Computed values

vacancy-compensated Ca-doped Pca2₁ HfO2, Ca on 3.12% of cation sites and vacancies on 1.56% of O sites, one Hf31CaO63 quasi-random supercell as a single-domain (111) film, equibiaxial strain of +2%, Voigt axes set with 1 on the long axis and 3 on the polarization vector counted from the fluorite structure | PBEsol (remark: not checked against measurements) | piezoelectric stress coefficient e33: -1.18 C/m² | piezoelectric stress coefficient e31: -2.05 C/m² | piezoelectric stress coefficient e32: -1.53 C/m² | piezoelectric stress coefficient e15: -0.37 C/m² | piezoelectric stress coefficient e24: 0.63 C/m²